GaInO4Zn (P2/m), complex formed by substitutional hafnium on the indium site and a zinc-on-gallium antisite defect (HfIn–ZnGa), Ga and Zn ordered in rows, charge +1, spin 1/2, on the In site with 6 O at a mean 2.19 Å, about Cs symmetry, nucleus: Zn with 5 O at 1.96 to 2.20 Å, 2.05 Å from the atom with the most spin, mean of 2 alike by hybrid DFT (HSE06) -> ⁶⁷Zn quadrupolar coupling constant C_Q 17.3 MHz, electric field gradient asymmetry parameter 0.38, Voronoi atomic spin population ρ -0.003 electrons, l = 0 projected spin population in the atom's PAW sphere -0.003 electrons, net p-electron spin within the atom's projector augmented-wave sphere -0.005 electrons, d-projected spin magnetization within the atom's PAW sphere 0.005 electrons
α-Al2O3 (R-3c), C on Al's site next to Zn on Al's site, charge -1, spin 1/2, about C1 symmetry, nucleus: Zn with 6 O at 1.92 to 2.20 Å, part of the defect, 2.84 Å from the atom with the most spin by r2SCAN on HSE06 geometries -> ⁶⁷Zn quadrupolar coupling constant C_Q 17.6 MHz, Voronoi atomic spin population ρ 0.001 electrons
wurtzite GaN (P63mc), Be on Ga's site next to Zn on Ga's site, charge -1, spin 1/2, about C1 symmetry, nucleus: Zn with 4 N at 1.97 to 2.30 Å, part of the defect, 2.3 Å from the atom with the most spin by DD-PBE0 on HSE06 geometries -> ⁶⁷Zn quadrupolar coupling constant C_Q 50.4 MHz, Voronoi atomic spin population ρ 0.041 electrons
wurtzite OZn (P63mc), complex formed by substitutional nitrogen on the oxygen site and substitutional sulfur on the oxygen site (NO–SO), charge 0, spin 1/2, about Cs symmetry, nucleus: Zn with 3 O at 1.96 Å and 1 S at 2.29 Å, 5.22 Å from the atom with the most spin by DD-PBE0 on HSE06 geometries -> ⁶⁷Zn quadrupolar coupling constant C_Q 13.6 MHz, Voronoi atomic spin population ρ 0.014 electrons
monoclinic Ga2O3, complex formed by substitutional zinc on the gallium site and interstitial lithium (Zn_Ga–Li_i), charge +2, spin 1, on the Ga site with 4 O at a mean 1.84 Å, about Cs symmetry, nucleus: Zn with 4 O at 1.80 to 2.08 Å, 1 Ga at 2.50 Å and 1 Li at 2.50 Å, part of the defect, 2.99 Å from the atom with the most spin by hybrid DFT (HSE06) -> ⁶⁷Zn quadrupolar coupling constant C_Q -49.3 MHz, electric field gradient asymmetry parameter 0.26, Voronoi atomic spin population ρ -0.002 electrons